Task: estimate the PBE0-D3(BJ)//ωB97X-D3(BJ) result for the reaction PtF$_{2}$(g) + e⁻ → PtF(g) + F⁻(g) (remark: not checked against measurements).
Answer: thermochemical threshold energy at 0 K 1.29 eV

Task: estimate the ωB97M-V//ωB97X-D3(BJ) result for the reaction ZrCl$_{3}$(OSiH$_{3}$)(g) + e⁻ → ZrCl$_{3}$(g) + SiH$_{3}$O⁻(g) (remark: not checked against measurements).
Answer: thermochemical threshold energy at 0 K 2.48 eV

Q: What does B2GP-PLYP-D3(BJ)//ωB97X-D3(BJ) give for the gas-phase ion-pair formation e⁻ + HtBu-amd → (CH3)3CNHC(CH2)NC(CH3)3⁺ (rearranged) + H⁻ + e⁻ (parent molecule: N,N'-di-tert-butylacetamidine) (remark: not checked against measurements)?
A: The thermochemical threshold energy at 0 K is 9.28 eV.

Q: What does PBE0-D3(BJ)//ωB97X-D3(BJ) give for the gas-phase dissociative ionization e⁻ + AsH2(OiPr) → AsH2 + OiPr⁺ (rearranged) + 2 e⁻ (remark: not checked against measurements)?
A: The thermochemical threshold energy at 0 K is 8.36 eV.

Task: estimate the B2GP-PLYP-D3(BJ)//ωB97X-D3(BJ) result for the gas-phase dissociative electron attachment e⁻ + AlH2(SiH3) → AlH(SiH3) + H⁻ (remark: not checked against measurements).
Answer: thermochemical threshold energy at 0 K 2.90 eV

Task: estimate the B2GP-PLYP-D3(BJ)//ωB97X-D3(BJ) result for the gas-phase dissociative ionization e⁻ + W(tBu)F5 → WF5 + tBu⁺ + 2 e⁻ (remark: not checked against measurements).
Answer: thermochemical threshold energy at 0 K 8.59 eV

Q: What does PBE0-D3(BJ)//ωB97X-D3(BJ) give for the EI fragmentation Si(SiH$_{3}$)$_{3}$ + e⁻ → [SiH$_{3}$]⁺ + Si(SiH$_{3}$)$_{2}$ + 2e⁻ (gas phase) (remark: not checked against measurements)?
A: The thermochemical threshold energy at 0 K is 11.04 eV.

Task: estimate the r²SCAN-D4//ωB97X-D3(BJ) result for the reaction FSO$_{3}$H(g) + e⁻ → SO$_{2}$(OH)(g) + F⁻(g) (parent molecule: fluorosulfonic acid) (remark: not checked against measurements).
Answer: thermochemical threshold energy at 0 K 1.12 eV

Task: estimate the r²SCAN-D4//ωB97X-D3(BJ) result for the gas-phase dissociative ionization e⁻ + i-C3F7CN → CF3CF(CF2)CN⁺ + F + 2 e⁻ (parent molecule: heptafluoroisobutyronitrile).
Answer: thermochemical threshold energy at 0 K 14.37 eV

Q: What does ωB97M-V//ωB97X-D3(BJ) give for the gas-phase ionizing electron–Si(O)H$_{2}$ collision yielding H + Si(O)H⁺ + 2e with the ion in a rearranged structure (remark: not checked against measurements)?
A: The thermochemical threshold energy at 0 K is 9.51 eV.

Q: What does r²SCAN-D4//ωB97X-D3(BJ) give for the gas-phase dissociative electron attachment e⁻ + Cu(PMe3) → Cu⁻ + PMe3 (remark: not checked against measurements)?
A: The thermochemical threshold energy at 0 K is -0.07 eV.

Task: estimate the PBE0-D3(BJ)//ωB97X-D3(BJ) result for the gas-phase dissociative ionization e⁻ + MnI → Mn⁺ + I + 2 e⁻ (remark: not checked against measurements; includes a large, rough spin-orbit shift).
Answer: thermochemical threshold energy at 0 K 9.65 eV

Task: estimate the PBE0-D3(BJ)//ωB97X-D3(BJ) result for the gas-phase dissociative electron attachment e⁻ + Ta(OMe)5 → Ta(OMe)4 + OCH3⁻ (remark: not checked against measurements).
Answer: thermochemical threshold energy at 0 K 2.87 eV

Q: What does r²SCAN-D4//ωB97X-D3(BJ) give for the gas-phase dissociative electron attachment e⁻ + Rh(C5Me5)(CO)2 → Rh(CO)2 + C5Me5⁻ (remark: not checked against measurements)?
A: The thermochemical threshold energy at 0 K is 2.47 eV.

Q: What does ωB97M-V//ωB97X-D3(BJ) give for the gas-phase dissociative ionization e⁻ + Ru(PMe3) → Ru⁺ + PMe3 + 2 e⁻ (remark: not checked against measurements; an atom's spin-orbit lowering may be too small)?
A: The thermochemical threshold energy at 0 K is 8.49 eV.

Task: estimate the B2GP-PLYP-D3(BJ)//ωB97X-D3(BJ) result for the gas-phase dissociative ionization e⁻ + TiCl3(StBu) → TiCl2(StBu) + Cl⁺ + 2 e⁻ (remark: not checked against measurements).
Answer: thermochemical threshold energy at 0 K 17.10 eV

Task: estimate the ωB97M-V//ωB97X-D3(BJ) result for the gas-phase dissociative ionization e⁻ + AlH2Ph → AlHPh + H⁺ + 2 e⁻ (remark: not checked against measurements).
Answer: thermochemical threshold energy at 0 K 17.16 eV

Task: estimate the B2GP-PLYP-D3(BJ)//ωB97X-D3(BJ) result for the gas-phase ion-pair formation e⁻ + PH2(SMe) → PH(SMe)⁺ + H⁻ + e⁻ (remark: not checked against measurements).
Answer: thermochemical threshold energy at 0 K 10.14 eV

Q: What does r²SCAN-D4//ωB97X-D3(BJ) give for the reaction IrOI$_{2}$(g) + e⁻ → IrOI(g) + I⁻(g) (remark: not checked against measurements; a ground state's spin is unsure)?
A: The thermochemical threshold energy at 0 K is -0.48 eV.

Q: What does r²SCAN-D4//ωB97X-D3(BJ) give for the gas-phase dissociative ionization e⁻ + MoCl3(PMe3) → MoCl2(PMe3) + Cl⁺ + 2 e⁻ (remark: not checked against measurements; a ground state's spin is unsure)?
A: The thermochemical threshold energy at 0 K is 16.79 eV.

Task: estimate the B2GP-PLYP-D3(BJ)//ωB97X-D3(BJ) result for the gas-phase ion-pair formation e⁻ + Ir(iPr-amd) → Ir⁻ + iPr-amd⁺ (rearranged) + e⁻ (iPr-amd: N,N'-diisopropylacetamidinato) (remark: not checked against measurements).
Answer: thermochemical threshold energy at 0 K 7.38 eV

Task: estimate the PBE0-D3(BJ)//ωB97X-D3(BJ) result for the reaction CFBr$_{2}$(g) + e⁻ → CBr$_{2}$(g) + F⁻(g) (remark: not checked against measurements).
Answer: thermochemical threshold energy at 0 K 1.15 eV

Q: What does r²SCAN-D4//ωB97X-D3(BJ) give for the Rh(PF$_{3}$)⁻ + H dissociation channel of electron attachment to an isolated RhH(PF$_{3}$) molecule (remark: not checked against measurements)?
A: The thermochemical threshold energy at 0 K is 1.40 eV.

Q: What does B2GP-PLYP-D3(BJ)//ωB97X-D3(BJ) give for the gas-phase dissociative electron attachment e⁻ + GaH2(NEtMe) → GaH2⁻ + NEtMe (remark: not checked against measurements)?
A: The thermochemical threshold energy at 0 K is 2.41 eV.

Task: estimate the PBE0-D3(BJ)//ωB97X-D3(BJ) result for the gas-phase ion-pair formation e⁻ + Si(allyl)F3 → SiF3⁻ + allyl⁺ + e⁻ (remark: not checked against measurements).
Answer: thermochemical threshold energy at 0 K 9.32 eV

Q: What does PBE0-D3(BJ)//ωB97X-D3(BJ) give for the ZrO⁻ + OH channel of dissociative attachment to ZrO(OH) in the gas phase (remark: not checked against measurements)?
A: The thermochemical threshold energy at 0 K is 3.99 eV.

Q: What does PBE0-D3(BJ)//ωB97X-D3(BJ) give for the gas-phase dissociative ionization e⁻ + Zr(CH2Ph)Cl3 → Zr(CH2Ph)Cl2 + Cl⁺ + 2 e⁻ (remark: not checked against measurements)?
A: The thermochemical threshold energy at 0 K is 17.66 eV.

Q: What does B2GP-PLYP-D3(BJ)//ωB97X-D3(BJ) give for the gas-phase DEA reaction e⁻ + SBr → S⁻ + Br (remark: not checked against measurements)?
A: The thermochemical threshold energy at 0 K is 0.39 eV.

Q: What does r²SCAN-D4//ωB97X-D3(BJ) give for the reaction CHBr$_{3}$(g) + e⁻ → CHBr$_{2}$(g) + Br⁻(g) (remark: not checked against measurements)?
A: The thermochemical threshold energy at 0 K is -0.92 eV.

Task: estimate the PBE0-D3(BJ)//ωB97X-D3(BJ) result for the reaction IrCl(CO)$_{2}$(g) + e⁻ → Ir(CO)$_{2}$(g) + Cl⁻(g) (remark: not checked against measurements).
Answer: thermochemical threshold energy at 0 K 0.48 eV

Q: What does CCSD(T)//ωB97X-D3(BJ) give for the Rh(CO)$_{2}$⁻ + Cl dissociation channel of electron attachment to an isolated RhCl(CO)$_{2}$ molecule (remark: not checked against measurements)?
A: The thermochemical threshold energy at 0 K is 1.51 eV.

Task: estimate the r²SCAN-D4//ωB97X-D3(BJ) result for the gas-phase ion-pair formation e⁻ + RhCp(CO)(NMe3) → RhCp(CO)⁻ + NMe3⁺ + e⁻ (remark: not checked against measurements).
Answer: thermochemical threshold energy at 0 K 7.32 eV